Computed values

Calculations on Cr8Pt (I4/mmm, tetragonal) with SevenNet-l3i5 (machine-learned potential) yield a bulk modulus of 246 GPa. With hybrid DFT (HSE06), we obtain for CoMgPb (P4/nmm, tetragonal) a bulk modulus of 69 GPa. With DFT (PBEsol), we obtain for Nb5Pb (Cmmm, orthorhombic) a bulk modulus of 169 GPa. Calculations on Zr5AlC2 (P-6m2) with PET-OMat-S (machine-learned potential) yield a bulk modulus of 112 GPa.